* hexagonal Al4SiC4, (0001) in-plane biaxial strain of -1%: r²SCAN-L electron effective mass 0.34 m0
* bismuth tantalate (BiTaO4) (#13): HSE06 electron effective mass 1.48 m0
* C6H5NO3 (#11), at a pressure of 1 GPa: HSE06+D3 electron effective mass 2.21 m0
* CuPS3 (P42/mnm), at 3 GPa: PBEsol (remark: doubtful: the result may have an error that comes from the set-up or the analysis) electron effective mass 1.20 m0
* SnO2, sheet: r2SCAN electron effective mass 0.35 m0
* Ga2Zn3CdAg2S8 (#1), at a pressure of 2 GPa: r2SCAN electron effective mass 0.19 m0
* W3Se3S2Te (#8), under +2.25% shear between [100] and [010]: r²SCAN+D3(BJ) electron effective mass 0.62 m0
* BiSrPO6 (#149): LMBJ electron effective mass 0.76 m0
* Mo2Ba6N6O (#148): HSE06 electron effective mass 1.30 m0
* indium selenide chloride (InSeCl) (#156): r²SCAN+D3(BJ) electron effective mass 0.26 m0
* C13H10N4Te5 (#5), (010) in-plane biaxial strain of +1.5%: rVV10 (remark: doubtful) electron effective mass 3.73 m0
* In2B3N5 (I-4m2), at 8 GPa: PBEsol electron effective mass 0.20 m0